Simulation summary

According to rev-vdW-DF2, SiClF₂_ads → SiClF_ads + F_ads on silicon-terminated tetragonal MoSi₂(112) (remark: this method missed its lab check; the saddle has no imaginary mode on a rigid slab) has an activation energy (Ea) relative to the adsorbed reactant state of 0.39 eV.
At the r2SCAN+rVV10//rev-vdW-DF2 level, the decomposition of chemisorbed or physisorbed CH₂CCH to surface-bound CHCCH and H on Co/Si-terminated CoSi₂(110) (remark: the same calculation in rev-vdW-DF2 missed its lab check) shows an activation energy (Ea) relative to the adsorbed reactant state of 1.04 eV.
At the optB88-vdW//rev-vdW-DF2 level, Br atom transfer from adsorbed AlHBr to the Al-terminated Al₃Ta(110) surface, leaving AlH* (remark: the same calculation in rev-vdW-DF2 missed its lab check) shows an activation energy (Ea) relative to the adsorbed reactant state of 0.47 eV.
According to r2SCAN+rVV10//rev-vdW-DF2, CHCC* dissociation into CH* and C2* on W(110) (remark: the same calculation in rev-vdW-DF2 missed its lab check) has an activation energy (Ea) relative to the adsorbed reactant state of 0.34 eV.
According to RPBE//rev-vdW-DF2, the surface reaction NHN(ads) → NH(ads) + N(ads) on TiN(100) with mixed N/Ti termination (remark: a much lower path may exist) has an activation energy (Ea) relative to the adsorbed reactant state of 1.92 eV.
At the optB88-vdW//rev-vdW-DF2 level, the reaction cyclo[CH2CH2CH2CH2CH]* → cyclo[CH2CH2CH2CHCH]* + H* on Sc/Si-terminated ScSi(010) (axes c < a < b) (remark: the same calculation in rev-vdW-DF2 missed its lab check; the program warned about an electronic state) shows an activation energy (Ea) relative to the adsorbed reactant state of 0.71 eV.
According to rev-vdW-DF2, C₂H₄(ads) → 2 CH₂(ads) on Ru(101̄5) (remark: this method missed its lab check) has an activation energy (Ea) relative to the adsorbed reactant state of 1.09 eV and a transition-state energy referenced to the vapor-phase reactant of -0.69 eV.
At the rev-vdW-DF2 level, the dissociation of adsorbed MoO(NH₃)Cl₄ into adsorbed MoO(NH₃)Cl₃ and Cl on Mo/N-terminated β-Mo₂N(001) (remark: this method missed its lab check) shows an activation energy (Ea) relative to the adsorbed reactant state of 0.53 eV.
At the RPBE//rev-vdW-DF2 level, the surface reaction BCl₃_ads → BCl₂_ads + Cl_ads on single-crystal Rh(111) shows an activation energy (Ea) relative to the adsorbed reactant state of 0.02 eV and a transition-state energy referenced to the vapor-phase reactant of -0.02 eV.
At the rev-vdW-DF2 level, the elementary step chain-C6* → CCCC* + C2* on TaSi₂(101̄2) (Si termination) (chain-C6: a chain of bare carbon atoms) (remark: this method missed its lab check) shows an activation energy (Ea) relative to the adsorbed reactant state of 1.35 eV.
According to optB88-vdW//rev-vdW-DF2, the decomposition of chemisorbed or physisorbed CH₃O to surface-bound CH₃ and O on Ni/Si-terminated NiSi(111) (remark: the same calculation in rev-vdW-DF2 missed its lab check) has an activation energy (Ea) relative to the adsorbed reactant state of 1.51 eV.
According to rev-vdW-DF2, the reaction MoH2Cp2* → MoH2(cyclo[CCHCHCHCH])(Cp)* + H* on Mo(110) precovered with 1.1 (Cp) per nm² (1.75 nm² cell) (remark: this method missed its lab check on clean surfaces' barriers; it may split as it lands) has an activation energy (Ea) relative to the adsorbed reactant state of 0.95 eV.
According to r2SCAN+rVV10//rev-vdW-DF2, CH₃CH* dissociation into CH₃* and CH* on the Al/Ir-terminated IrAl(110) surface (remark: the same calculation in rev-vdW-DF2 missed its lab check) has an activation energy (Ea) relative to the adsorbed reactant state of 1.39 eV.
According to rev-vdW-DF2, the surface reaction CH₃CHO_ads → CH₃CO_ads + H_ads on single-crystal Cu(111) (remark: this method missed its lab check) has an activation energy (Ea) relative to the adsorbed reactant state of 0.80 eV and a transition-state energy referenced to the vapor-phase reactant of 0.44 eV.
At the optB88-vdW//rev-vdW-DF2 level, the reaction Ni(CH3NC(CH3)NCH2)(Me-amd)* → Ni(Me-amd)* + CH3NC(CH3)NCH2* on Al/Ni-terminated NiAl(110) (Me-amd: N,N'-dimethylacetamidinate) (remark: the same calculation in rev-vdW-DF2 missed its lab check) shows an activation energy (Ea) relative to the adsorbed reactant state of 0.31 eV.
According to r2SCAN+rVV10//rev-vdW-DF2, the reaction CH3CH2CH3* → CH3CHCH3* + H* on Si-terminated C54-TiSi2(111) (remark: the same calculation in rev-vdW-DF2 missed its lab check) has an activation energy (Ea) relative to the adsorbed reactant state of 1.50 eV and a transition-state energy referenced to the vapor-phase reactant of 1.20 eV.